First-principles data

Within GGA-PBEsol, a (001)-oriented Rh2MoO6 surface [P42/mnm] (9.0 Å thick film) is found to have a surface energy of 1.54 J/m2.
Within HSE12s, a (110)-oriented Hf2ZrCo3 surface [P4/mmm] (8.8 Å thick film) (remark: doubtful: it includes the strain energy of another functional's geometry) is found to have a surface energy of 2.35 J/m2.
a (11-20)-oriented SrNiAl2 surface [R3m] (4.2 Å thick film) was studied in r²SCAN, where its surface energy equals 1.08 J/m2.
a (10-10)-oriented Hf3RhAu2Al3 surface [P-62m] (17.3 Å thick film) was studied in r²SCAN, where its surface energy equals 2.05 J/m2.
Within HSE12s, a (001)-oriented ordered K0.5Li0.5CuBr2 surface [I222] (4.2 Å thick film) (remark: doubtful: it includes the strain energy of another functional's geometry) is found to have a surface energy of 0.07 J/m2.
a (010)-oriented Rb3LuF6 surface [C2/m] (13.1 Å thick film) was studied in r²SCAN, where its surface energy equals 0.26 J/m2.
Within r²SCAN, a (001)-oriented Ti8ZnSb2 surface [C2/m] (19.1 Å thick film) is found to have a surface energy of 1.51 J/m2.
a (11-20)-oriented CaRhSb2 surface [R3m] (6.4 Å thick film) was studied in HSE06 (remark: doubtful: it includes the strain energy of another functional's geometry), where its surface energy equals 0.77 J/m2.
Within LDA, a (11-20)-oriented BaInTeO6 surface [P312] (8.2 Å thick film) (remark: doubtful: it includes the strain energy of another functional's geometry) is found to have a surface energy of 1.11 J/m2.
Within rev-vdW-DF2, a (100)-oriented ZrPd2Cu surface [Pmmn] (6.8 Å thick film) (remark: doubtful: it includes the strain energy of another functional's geometry) is found to have a surface energy of 1.76 J/m2.
a (010)-oriented Rb2In2As2O surface [C2/m] (6.4 Å thick film) was studied in HSE06, where its surface energy equals 0.49 J/m2.
The (110) surface of Hf2RuRh [P4/mmm] (9.1 Å film) was studied in vdW-DF3-opt2, where its surface energy equals 2.04 J/m2.
a (10-10)-oriented Mg3Pd4Al2 surface [P-3m1] (11.3 Å thick film) was studied in rev-vdW-DF2 (remark: doubtful: it includes the strain energy of another functional's geometry), where its surface energy equals 1.41 J/m2.
Within GGA-PBEsol, the (0001) surface of W3Mo2 [R-3m] (9.1 Å film) is found to have a surface energy of 3.81 J/m2.
Within PET-OMat-S (machine-learned potential), a (11-20)-oriented Tl2GeF6 surface [P-3m1] (11.6 Å thick film) is found to have a surface energy of 0.18 J/m2.
Within r²SCAN, a (11-20)-oriented Mg4Au3Cu surface [R-3m] (4.6 Å thick film) is found to have a surface energy of 0.93 J/m2.